Within r2SCAN+D3(BJ), monoclinic ZrHfSe2Te2 (C2/m, No. 12) (under biaxial strain of -1.6% in the (100) plane) is found to have an a-axis length of 14.67 Å, a lattice constant b of 3.810 Å, a c lattice constant of 6.588 Å, a crystallographic density D_x of 6.782 g/cm^3, an average nearest-neighbor distance ⟨d_NN⟩ of 2.730 Å and a minimum first-shell distance around Hf of 2.657 Å.
InBN2 (P-4m2) (at 1.5 GPa) was studied in DFT-r2SCAN, where its a-axis length equals 2.926 Å, its c lattice constant equals 4.653 Å, its crystallographic density D_x equals 6.404 g/cm^3, its average nearest-neighbor distance ⟨d_NN⟩ equals 1.780 Å, its minimum first-shell distance around N equals 1.670 Å and its d_max from N to its first coordination shell equals 1.670 Å.